With r²SCAN+rVV10 with HSE06 band edges, we obtain for Fd-3m SrPd2(111) on Pbam Ca2SnO4(010) (remark: this method failed a lab check: a barrier's change between two metals on one substrate) an electron barrier of 1.14 eV and a hole barrier of 3.34 eV. Calculations on DyH2 (111) on CaCO3 (10-14) with r²SCAN+rVV10 with HSE06 band edges (remark: this method failed a lab check: a barrier's change between two metals on one substrate; 4f levels left out) yield an electron barrier of 1.82 eV and a hole barrier of 5.31 eV.